DFT results

Q: What does DFT (r2SCAN) give for a-La$_{0.73}$Al$_{0.2}$Hf$_{0.07}$O$_{1.54}$ (remark: a learned potential made the glass)?
A: The static relative permittivity is 21.5.